First-principles data

Ba1 Mg6 Sn2 in P4/mmm, no. 123, Ag-on-Mg substitution (14-fold site), 1/24 substitution
functional: r²SCAN+SOC
density of states within about 0.4 eV of the Fermi energy: 0.306 states/eV per atom